First-principles data

crystal, symmetry, system, method, result
Ni5GeS2, #139, "ultrathin sheet, 1 layer", LDA, density of states within about 0.2 eV of the Fermi level 0.628 states/eV per atom
AsSeCl, #12, "neutral As-on-Se antisite defect (As_Se), 36-atom cell", rVV10, computed widest gap near the Fermi level 0.794 eV; computed gap between filled and empty levels 0.000 eV